crystal; case; theory; remark; log10[k(250 °C)/s⁻¹] for the adsorbed precursor state reacting
a-SiO2 (4.1 OH/nm²); reaction RuCpEt(CO)2 → Ru(C5H5)Et(CO)* + CO (RuCpEt(CO)2 = dicarbonyl(cyclopentadienyl)(ethyl)ruthenium), supercell area 1.45 nm², p_gas = 10 Pa; transition-state theory on HSE06-D3(BJ)//r2SCAN+rVV10; "r2SCAN+rVV10 missed its lab check on sticking probabilities; one patch of a glass that a learned potential made; the slab has a lower form; with estimated vibrations"; -8.6
clean Cu(111); "reaction HfCp(NMe2)3 → Hf(C5H5)(NMe2)2* + NMe2* (HfCp(NMe2)3 = (cyclopentadienyl)tris(dimethylamido)hafnium) at a full inhibitor layer of ethanol (bound by EtOH → C2H5O* + ½ H2; 4.7 per nm²), supercell area 1.48 nm², p_gas = 10 Pa"; transition-state theory on rev-vdW-DF2//r2SCAN+rVV10; "not checked against measurements; a surface atom is drawn up, over an unknown barrier; an unconfirmed saddle; includes a rearrangement of the surface; the inhibitors move aside, over an unknown barrier; with estimated vibrations"; -2.0
pristine TiN(100); "reaction EtOH → C2H5O* + H* (by C-H scission, with the H going to the surface's N; EtOH = ethanol), supercell area 1.16 nm², p_gas = 10 Pa"; transition-state theory on optB88-vdW//r2SCAN+rVV10; "r2SCAN+rVV10 missed its lab check on sticking probabilities; with estimated vibrations"; 1.4
amorphous Si3N4 with 4.3 NH2 and 4.3 NH per nm²; "reaction N-H* + Hf(NO3)4 → N-Hf(NO3)3* + HNO3 at a full inhibitor layer of acetylacetone (enol) (bound by Hacac + NH2* → C5H7O2* + NH3; 3.4 per nm²), 1.16 nm² cell, gas at 10 Pa"; transition-state theory on ωB97M-V//r2SCAN+rVV10; "not checked against measurements; from a constrained structure, not a true saddle; its edge-sharing tetrahedra may be unusually reactive; one patch of a glass that a learned potential made; the slab has a lower form; with estimated vibrations"; -34.7